Simulation summary

[r2SCAN + one-dimensional multiphonon theory with HSE06 coupling] monoclinic HfO2 (space group P21/c), C on O's site next to interstitial H, on the O site with 3 Hf neighbours at a mean 2.08 Å, net spin 1 μB at charge +2 and 0 μB at charge +1 (remark: it has rearranged away from the named sites; one charge is never the lowest (negative U); the host also self-traps holes; such values missed their lab check badly, and real capture can be far faster): direct multiphonon hole capture cross-section at 300 K, charge state +1 = 2.9e-19 cm²